We ran HSE06 on K₃Ag₂O₄ (Cmcm) and found that its magnitude of the largest Ag magnetic moment within atomic spheres is 0.42 μB and its magnitude of the largest O magnetic moment within atomic spheres is 0.17 μB.
We ran HSE06 on C₇H₁₉Cl₂CuN₃ (P1̄) and found that its magnitude of the largest Cu magnetic moment within atomic spheres is 0.67 μB.